{"compound": "La2MnTiS6", "space_group": "P21/c, monoclinic", "system": "at 300 K", "method": "DFT (r2SCAN)", "a-axis lattice thermal conductivity [W m⁻¹ K⁻¹]": 1.2, "lattice thermal conductivity κ_l in the b direction [W m⁻¹ K⁻¹]": 1.3, "c-axis phonon thermal conductivity k_ph [W m⁻¹ K⁻¹]": 1.4}
{"compound": "K2SrP4O12", "space_group": "I-4", "method": "DFT (r2SCAN)", "root-mean-square displacement of K along one axis at 0 K [Å]": 0.067, "root-mean-square displacement of Sr along one axis at 0 K [Å]": 0.041, "root-mean-square displacement of P along one axis at 0 K [Å]": 0.044, "root-mean-square displacement of O along one axis at 0 K [Å]": 0.062}
{"compound": "Ba2MgC6O6N6", "space_group": "R-3, rhombohedral", "system": "p-type conduction", "method": "r2SCAN+SOC", "remark": "The holes are so heavy that they may hop rather than move in bands, which the calculation assumes", "thermoelectric power (TEP) at 900 K with doping of 1e+18 per cubic centimetre [uV/K]": 862, "thermoelectric power (TEP) at 900 K with doping of 1e+19 per cubic centimetre [uV/K]": 664, "thermoelectric power (TEP) at 900 K with doping of 1e+20 per cubic centimetre [uV/K]": 466, "thermoelectric power (TEP) at 900 K with doping of 1e+21 per cubic centimetre [uV/K]": 266}
{"compound": "B32 LiGa", "method": "DFT (r2SCAN)", "remark": "Its bands change steeply within kT of the Fermi level, as in a semimetal, so the values depend strongly on where the functional puts the bands' edges", "temperature coefficient of resistivity at 300 K [% per K]": 0.36, "specific electrical resistance at 77 K [uOhm cm]": 6.0, "lowest 8 nm nanowire resistivity among the three axes at 300 K [uOhm cm]": 180, "electronic mean free path λ at T = 300 K weighted by contribution to the current [nm]": 51, "Drude relaxation time at 300 K [fs]": 33, "κ_e (Wiedemann–Franz, 300 K) [W m⁻¹ K⁻¹]": 20}